First-principles data

Crystal & System & Theory & Remark & Mean In 3d binding energy of the 7 sites bound to 4 O minus that of all In atoms in the defect-free film [eV] & Mean In 3d binding energy of the 6 sites bound to 5 O minus that of all In atoms in the defect-free film [eV] & avg. ΔBE(Zn 2p) (8 Zn sites, vs. mean Zn BE of the defect-free film) [eV] & Lowest shift in Zn 2p core-electron binding energy (ΔCEBE) among 8 zinc sites, measured from the zinc mean in the defect-free film [eV] & Zn 2p binding energy minus its mean over Zn atoms in the defect-free film, highest of 8 sites where the atom in question is Zn [eV] \\
\hline
amorphous InGaZnO4 of low density (5.53 g/cm³) & metal atom (of those within 4 Å) whose 1s level changes most at an O vacancy (charge +2) & r2SCAN ΔSCF & not checked against measurements; a learned potential made the glass; without the cell's charged background, about 0.2 eV higher per unit of positive charge; some sites include a lasting rearrangement of the glass & 0.67 & 0.36 & 0.84 & 0.59 & 1.13 \\